First-principles data

Within DFT (r2SCAN), intermetallic VRuRhPt in Pmmm, orthorhombic is found to have a formation energy from the elements of -0.41 eV per atom.

As1 P7 Ta4 in P1, triclinic was studied in optB88-vdW (remark: doubtful: it includes the strain energy of another functional's geometry), where its formation energy from the elements equals -0.65 eV per atom.